Simulation summary

Q: What does r2SCAN+U give for V3Sn2Cr3Li4O16 [P1]?
A: The electron effective mass m* is 39.00 mₑ.